compound & symmetry & theory & remark & highest optical phonon frequency at Γ [cm^-1] \\
\hline
SnGaFe & Pmmm & MACE-MPA-0 (machine-learned potential) & not the ground state; without LO-TO splitting & 235 \\